HSE06 hybrid DFT gives zinc-blende BeSe (F-43m) a formation energy from the elements of -0.94 eV atom⁻¹.
r2SCAN+rVV10 gives the rhombohedral In2Te6Zn3 (02-21) surface (R3) (remark: may be polar) an E_surf of 0.48 J m⁻².
r2SCAN meta-GGA gives the tetragonal Ba3GaO5 (100) surface (I4/mcm) a work function φ of 2.51 eV.
r2SCAN+rVV10 predicts that the orthorhombic BNi3 (111) surface (Pnma) (spin-restricted) has a work function φ of 4.81 eV.
r2SCAN+rVV10 gives the (10-12) surface of NaSiP (P63mc) (remark: may be polar) an E_surf of 0.91 J m⁻².
r2SCAN meta-GGA predicts that Sc4AsS3 (R-3m) has a magnetization M of 0.00 Bohr magnetons per atom.
r2SCAN, against HSE06's band edges gives the B_{Si} defect in tetragonal As4CdMgSi2 (I-4) a donor ionization energy ΔE_D from the conduction band edge of 1.75 eV, an energy separation between the deepest defect level and the nearest band edge of 0.22 eV, an acceptor level above the VBM of 0.22 eV, a classical capture barrier of 4.00 eV and an acceptor PL peak energy of 1.52 eV.
r2SCAN meta-GGA predicts that tetragonal BGe2Ru2Sr (P4/mmm) has a mass per unit volume of 7.46 g/cm³, a formation energy with respect to competing phases of 44 meV atom⁻¹, a cohesive energy (E_coh) of 5.19 eV atom⁻¹ and an electronic DOS g(E_F) of 0.35 per eV per atom.